Computed values

When a Ru interstitial (Ru_i) in hexagonal BN is calculated with HSE, the shortest Ru–N separation, defect charge +2 is 2.19 Å, the shortest Ru–N separation, defect charge +1 is 2.23 Å, the shortest Ru–B separation, defect charge 0 is 2.33 Å, the shortest Ru–B separation, defect charge -1 is 2.11 Å and the shortest Ru–B separation, defect charge -2 is 2.01 Å.